Computed values

Task: estimate the optB88-vdW//rev-vdW-DF2 result for BCl2 adsorbed on Rh(211) (remark: the same calculation in rev-vdW-DF2 missed its lab check; some starts fell apart, so it may be short-lived).
Answer: formation energy relative to HCl(g), BH₃(g) and H₂(g) -3.44 eV

Task: estimate the rev-vdW-DF2 result for atomic C adsorbed on Mo(110) precovered with 10.7 O per nm² (1.12 nm² cell) (remark: this method missed its lab check on clean surfaces; the layer has a lower arrangement that the search missed).
Answer: E_form using CH₄ gas and H₂ gas as references 0.98 eV and adsorption energy penalty vs. the clean surface (positive = weaker binding) 0.11 eV